LAK on r2SCAN geometries predicts that P63mc 4H-SiC with 2.08% B occupancy of the Si sublattice (1.0×10²¹ cm⁻³) (charge-neutral periodic doping, hexagonal site bonded to 4 carbon atoms, cell fixed to the undoped r2SCAN lattice, dopant site symmetry 3m, no spin-orbit interaction) (remark: the same calculation in HSE06 missed its lab check; another form is close in energy, and other methods may prefer it) has an optical effective mass of holes m*_opt of 1.08 m0 and a Drude plasma frequency of 1.14 eV.